Computed values

NiPd2 (C2/m, monoclinic); TASK; density of electronic states g(E) within roughly 0.2 eV on either side of the Fermi level: 1.272 states/eV per atom; DOS spin polarization near EF: -82.19 %; maximum spin magnetic moment on a single atom: 1.004 Bohr magnetons
Ni6Fe5Cr (C2/m, monoclinic), (1 0 0) face, d_slab = 6.1 Å; r²SCAN; density of electronic states g(E) within roughly 0.2 eV on either side of the Fermi level: 0.923 states/eV per atom; DOS spin polarization near EF: -44.17 %; maximum spin magnetic moment on a single atom: 3.067 Bohr magnetons
ZnPdRhY (F-43m, cubic), (1 1 0) face, d_slab = 4.5 Å; DFT-LDA; density of electronic states g(E) within roughly 0.2 eV on either side of the Fermi level: 0.451 states/eV per atom
PtSeTe (P21/m, monoclinic), (0 1 0) face, d_slab = 3.9 Å; LDA+SOC; density of electronic states g(E) within roughly 0.2 eV on either side of the Fermi level: 0.688 states/eV per atom
Al3La3Si (Imm2, orthorhombic), (0 1 0) face, d_slab = 6.6 Å; GGA-PBEsol; density of electronic states g(E) within roughly 0.2 eV on either side of the Fermi level: 0.934 states/eV per atom
AgAu (Pmma, orthorhombic), (1 1 0) face, d_slab = 12.2 Å; rev-vdW-DF2; density of electronic states g(E) within roughly 0.2 eV on either side of the Fermi level: 0.289 states/eV per atom
Cu6PdPt5 (P2/m, monoclinic), (0 0 1) face, d_slab = 19.5 Å; DFT-LDA; density of electronic states g(E) within roughly 0.2 eV on either side of the Fermi level: 0.975 states/eV per atom
Co2CsS2 (I4/mmm, tetragonal); r²SCAN; density of electronic states g(E) within roughly 0.2 eV on either side of the Fermi level: 0.739 states/eV per atom; DOS spin polarization near EF: 46.65 %; maximum spin magnetic moment on a single atom: 1.009 Bohr magnetons
Ir2LaGe2 (P4/nmm, tetragonal), (1 0 0) face, d_slab = 8.5 Å; HSE; density of electronic states g(E) within roughly 0.2 eV on either side of the Fermi level: 0.308 states/eV per atom
InIrY2 (P4/mmm, tetragonal), (1 1 0) face, d_slab = 4.9 Å; GGA-PBEsol; density of electronic states g(E) within roughly 0.2 eV on either side of the Fermi level: 0.623 states/eV per atom
ZrHfCSi, (110) slab, film thickness ~12 Å, plane indexed on the ordered lattice, Ti replacing the outermost Si atoms; r²SCAN; density of electronic states g(E) within roughly 0.2 eV on either side of the Fermi level: 0.456 states/eV per atom; DOS spin polarization near EF: -25.56 %; maximum spin magnetic moment on a single atom: 1.292 Bohr magnetons
Rh2NiAl3 (P4/mmm); OFR2; density of electronic states g(E) within roughly 0.2 eV on either side of the Fermi level: 0.417 states/eV per atom
CoMo4Nb5 (P4/mmm, tetragonal); HSE; density of electronic states g(E) within roughly 0.2 eV on either side of the Fermi level: 0.519 states/eV per atom
CuZr6As2 (P-62m, hexagonal), (10-10) face, d_slab = 19.2 Å; DFT-LDA; density of electronic states g(E) within roughly 0.2 eV on either side of the Fermi level: 1.004 states/eV per atom
ZrNaS2 (R-3m, rhombohedral), (11-20) face, d_slab = 9.1 Å; TM; density of electronic states g(E) within roughly 0.2 eV on either side of the Fermi level: 0.259 states/eV per atom
Ta2NiAl3 (P63/mmc), (10-10) surface, 4.4 Å film; GGA-PBEsol; density of electronic states g(E) within roughly 0.2 eV on either side of the Fermi level: 0.913 states/eV per atom
TiV2Se6 (C2/m); DFT-LDA; density of electronic states g(E) within roughly 0.2 eV on either side of the Fermi level: 0.449 states/eV per atom; DOS spin polarization near EF: 29.42 %; maximum spin magnetic moment on a single atom: 1.176 Bohr magnetons
Sc2SbTe (R3m, rhombohedral), (11-20) face, d_slab = 8.1 Å; r²SCAN; density of electronic states g(E) within roughly 0.2 eV on either side of the Fermi level: 0.596 states/eV per atom
ordered Hf0.5Zr0.5TiAs (I4mm, tetragonal), (1 0 0) face, d_slab = 3.7 Å; r²SCAN+SOC; density of electronic states g(E) within roughly 0.2 eV on either side of the Fermi level: 1.295 states/eV per atom
PtAu4 (I4/m), (101) surface, 6.9 Å film; BEEF-vdW; density of electronic states g(E) within roughly 0.2 eV on either side of the Fermi level: 0.337 states/eV per atom
CuPdSr3, (010) slab, film thickness ~8 Å, plane indexed on the ordered lattice, Na replacing the outermost Sr atoms; GGA-PBEsol; density of electronic states g(E) within roughly 0.2 eV on either side of the Fermi level: 0.518 states/eV per atom
Ag8Cr (I4/mmm, tetragonal), (0 0 1) face, d_slab = 8.1 Å; GGA-PBEsol (remark: doubtful); density of electronic states g(E) within roughly 0.2 eV on either side of the Fermi level: 0.362 states/eV per atom; DOS spin polarization near EF: 6.95 %
WSc (P4/nmm, tetragonal), (0 0 1) face, d_slab = 7.5 Å; HSE; density of electronic states g(E) within roughly 0.2 eV on either side of the Fermi level: 0.620 states/eV per atom
TaMgGe (P4/nmm, tetragonal), (0 0 1) face, d_slab = 14.0 Å; DFT-LDA; density of electronic states g(E) within roughly 0.2 eV on either side of the Fermi level: 0.597 states/eV per atom
TiIrPt (P63/mmc), (11-20) surface, 8.7 Å film; optB88-vdW; density of electronic states g(E) within roughly 0.2 eV on either side of the Fermi level: 0.697 states/eV per atom
HfMoSi4 (P4/mmm); mBEEF; density of electronic states g(E) within roughly 0.2 eV on either side of the Fermi level: 0.262 states/eV per atom
ZnNi5Sc4 (P4/mmm, tetragonal), (1 1 0) face, d_slab = 4.4 Å; GGA-PBEsol (remark: doubtful); density of electronic states g(E) within roughly 0.2 eV on either side of the Fermi level: 0.727 states/eV per atom
AlRu4Ta2Ti (R-3m, rhombohedral), (11-20) face, d_slab = 10.9 Å; HISS; density of electronic states g(E) within roughly 0.2 eV on either side of the Fermi level: 0.358 states/eV per atom
Pt4Mo (I4/mmm, tetragonal); GGA-PBEsol; density of electronic states g(E) within roughly 0.2 eV on either side of the Fermi level: 1.015 states/eV per atom
Mo2RuNi, (100) film, about 8 Å thick ({110} on the underlying tetragonal axes), with Cu for the outermost Ni; r²SCAN; density of electronic states g(E) within roughly 0.2 eV on either side of the Fermi level: 0.858 states/eV per atom
AlNiRh2 (Fm-3m, cubic), (1 1 0) face, d_slab = 4.2 Å; GGA-PBEsol; density of electronic states g(E) within roughly 0.2 eV on either side of the Fermi level: 1.233 states/eV per atom; DOS spin polarization near EF: -32.05 %; maximum spin magnetic moment on a single atom: 0.813 Bohr magnetons
Zn4Pt2Sr (P42/mnm, tetragonal), (1 0 0) face, d_slab = 11.5 Å; optB88-vdW; density of electronic states g(E) within roughly 0.2 eV on either side of the Fermi level: 0.323 states/eV per atom